formula & system & theory & remark & common logarithm of the uptake-rate ratio hydroxylated SiGe/Si₃N₄ at 250 °C & common logarithm of the uptake-rate ratio hydroxylated SiGe/Si₃N₄ at 400 °C & common logarithm of the uptake-rate ratio hydroxylated SiGe/Si₃N₄ at 550 °C \\
\hline
Si0.5Ge0.5(100), with OH on each dimer's Si and H on its Ge, on alternate sides of the row versus amorphous Si3N4 with 4.3 NH2 and 4.3 NH per nm² & initial uptake of MoF6 with no inhibitor, at 10 Pa precursor & transition-state theory on r²SCAN+rVV10 (no better than guessing on published processes) & this method missed its lab check on sticking probabilities; first steps on ideal surfaces, not a film's selectivity; one patch of a glass that a learned potential made; the slab has a lower form; this approach missed its lab check on selectivity & -0.2 & 0.0 & 0.0 \\